{"formula": "hydroxylated α-Al2O3(0001) surface bearing 5.1 terminal OH and 5.1 bridging OH per nm²", "case": "reaction O-H* + SiH2Cl2 → O-SiH2Cl* + HCl (first ligand exchange), periodic cell with a 1.37 nm² cross section", "xc": "RPBE//r²SCAN+rVV10", "remark": "not checked against measurements", "pre-reaction adsorption energy (negative = energetically favorable) [eV]": 0.63, "net energy change from isolated reactants to isolated products [eV]": -0.07, "reaction energy ΔEr before product desorption, referenced to the separated reactants [eV]": 0.49, "ΔE_des (gaseous product) [eV]": -0.56}
{"formula": "CoSi2", "sg": "Fm-3m", "case": "added P atom, having taken the site of one Co, which it pushed off", "xc": "r2SCAN", "remark": "a host atom left its site as it relaxed; probably only metastable against splitting into two defects", "relaxation volume in a 192-site supercell [Å3]": 14.4, "d_min(defect–Co) [angstrom]": 2.11, "Bader charge of the P defect atom [e]": -1.43}
{"formula": "F-substituted SrO-terminated tetragonal SrTiO3(001), initially bare, with 7.4 O per nm² each swapped for 2 F", "case": "reaction O(surface) + F2(g) → 2 F(surface) + 1/2 O2(g), lateral cell area of 1.21 nm²", "xc": "RPBE//r²SCAN+rVV10", "remark": "not checked against measurements; a rebuilt layer, which a real surface needn't reach", "average reaction energy from zero to this coverage [eV]": -5.34}
{"formula": "rutile-phase GeO2 (space group P42/mnm) with 6.25% of the Ge atoms replaced by Nb (2.2×10²¹ cm⁻³)", "case": "neutral dopants in a periodic supercell, undoped r2SCAN lattice parameters, without SOC", "xc": "TASK on r²SCAN geometries", "remark": "not checked against measurements", "rms electron–impurity matrix element times supercell volume at momentum transfer 0.90 Å⁻¹, 1.89 eV from the band edge [eV Å³]": 49}
{"formula": "clean InSb(110) surface", "case": "reaction Ga(C2H5)3(g) → Ga(C2H5)2* + C2H5* (dissociative adsorption; Ga(C2H5)2 goes to the Sb atom and C2H5 to the In atom) at two bonded surface atoms (bare In and bare Sb), 1.80 nm² slab cell", "xc": "RPBE//r²SCAN+rVV10", "remark": "r2SCAN+rVV10 missed its lab check on barriers", "activation barrier from the adsorbed state [eV]": 0.26, "apparent activation energy (TS relative to the separated reactants) [eV]": 0.77, "ΔE‡_rev [eV]": 0.70, "effective energy barrier (largest climb from any state to any later state on the path) [eV]": 0.77}
{"formula": "amorphous mixed oxide of indium, gallium and zinc in the atomic proportions 3:2:1", "case": "O atom (bonded to 2 Ga and 1 Zn; 3.62 Å from the defect) at an O vacancy (charge +2; the missing O was bonded to 2 In, 1 Ga and 1 Zn; nearest metals In at 2.3 Å, In at 2.3 Å, Ga at 2.3 Å, Zn at 2.4 Å and Ga at 3.6 Å)", "xc": "HSE06 on r²SCAN geometries", "remark": "such values missed their lab check; a learned potential made the glass; includes a lasting rearrangement of the glass", "¹⁷O quadrupole coupling constant (C_Q) [MHz]": 4.63}
{"formula": "wurtzite AlN", "sg": "P63mc", "case": "S on N's site next to Zr on Al's site, charge -1, spin 1/2, about C1 symmetry, nucleus: S with 3 Al at 2.18 to 2.19 Å and 1 Zr at 2.42 Å, part of the defect, 2.42 Å from the atom with the most spin", "xc": "r²SCAN on HSE06 geometries", "remark": "the ground state is unsure; the isotropic part lacks core polarization", "A_iso(³³S) [MHz]": -10.1, "³³S axial hyperfine coupling constant b (where A∥ = a + 2b) [MHz]": -0.29}
{"formula": "CHOH* on dmpd-precovered Ru(10-15) (1.2 dmpd/nm²)", "case": "1.69 nm² cell, dmpd: 2,4-dimethylpentadienyl", "xc": "r²SCAN+rVV10//rev-vdW-DF2", "remark": "the same calculation in rev-vdW-DF2 missed its lab check on clean surfaces; the clean surface's cell may differ in width", "ΔΔE_ads vs. clean surface (positive = weaker binding) [eV]": -0.07}
{"formula": "single H2 molecule on suspended graphene with one H-terminated nanopore (ten atoms of two adjacent rings missing, one H on each of 8 rim atoms)", "case": "TS geometry for crossing the membrane", "xc": "r²SCAN+rVV10", "harmonic wavenumber ν̃ of the highest-frequency guest mode (rigid membrane) [cm⁻¹]": 4391, "2nd highest harmonic normal-mode frequency of the guest with all host atoms fixed [cm⁻¹]": 415, "harmonic wavenumber ν̃ of the 3rd highest guest mode (rigid sheet) [cm⁻¹]": 327, "4th highest harmonic wavenumber of the guest species (membrane atoms fixed) [cm⁻¹]": 264, "5th highest harmonic wavenumber of the guest species (membrane atoms fixed) [cm⁻¹]": 183}
{"formula": "Σ9 (221)/[1-10] symmetric tilt grain boundary in face-centred cubic Ir", "case": "pulled along its normal at 0 K with the lateral lattice held, 76-site bicrystal 5.4 Å across at its narrowest with boundaries 13 Å apart, 450 eV cutoff, strain counted from the clean bicrystal's length", "xc": "r2SCAN", "maximally elongated Ir–Ir bond length at maximum stress [angstrom]": 3.28, "largest pore radius at the highest stress, measured to nuclear positions [angstrom]": 2.3, "max. lateral slip, neighbouring atoms, at peak stress [angstrom]": 0.1}
{"formula": "baddeleyite-type HfO2", "case": "tantalum–strontium defect pair (Ta_Hf–Sr_Hf), q = -1", "xc": "r2SCAN", "remark": "such values missed their lab check", "initial-state shift in O 1s core-electron binding energy (ΔCEBE) from its perfect-crystal value, for a single atom 1.3 Å from the defect center [eV]": -0.21, "initial-state shift in O 1s core-electron binding energy (ΔCEBE) from its perfect-crystal value, for a single atom 1.4 Å from the defect center [eV]": 0.04, "initial-state shift in O 1s core-electron binding energy (ΔCEBE) from its perfect-crystal value, for a single atom 2.4 Å from the defect center [eV]": 0.33, "initial-state O 1s BE shift vs. pristine bulk (one atom at 2.7 Å from the defect center, lower-valued of 2 distinct environments there) [eV]": -0.92, "initial-state chemical shift of the oxygen 1s binding energy, referenced to the perfect lattice, for the atom with the higher value of 2 distinct kinds lying 2.7 Å from the centre of the defect [eV]": -0.12, "initial-state shift in O 1s core-electron binding energy (ΔCEBE) from its perfect-crystal value, for a single atom 2.8 Å from the defect center [eV]": -0.50}
{"formula": "amorphous mixed oxide of indium, gallium and zinc in the atomic proportions 5:1:6", "case": "O atom (neighbours Zn at 1.94 Å (which has 4 O), Zn at 1.94 Å (4 O), In at 2.14 Å (6 O); 3.61 Å from the defect) at an O vacancy (charge 0; the missing O was bonded to 1 In and 3 Zn; nearest metals In at 1.8 Å, Zn at 1.9 Å, Zn at 2.1 Å, Zn at 2.7 Å and Zn at 3.7 Å)", "xc": "r2SCAN", "remark": "such values missed their lab check; a learned potential made the glass", "¹⁷O quadrupole coupling constant (C_Q) [MHz]": 3.97, "ηQ": 0.45}